DFT results

1. Mg2ICl3 [P-3m1]: r2SCAN+rVV10 shifted to the HSE06 gap static index of refraction (electronic only) 1.79, ε_∞ 3.22, refractive index at 589 nm 1.82, birefringence Δn at long wavelengths 0.008, Δn(589 nm) 0.008, reciprocal dispersive power 38
2. SrCaFeNbO6 [F-43m]: r2SCAN+U shifted to the HSE06 gap static index of refraction (electronic only) 2.15, ε_∞ 4.61, refractive index at 589 nm 2.22, reciprocal dispersive power 20, absorption threshold for vertical transitions at α = 1 μm⁻¹ 3.64 eV, theoretical offset of the absorption onset above the band gap 0.12 eV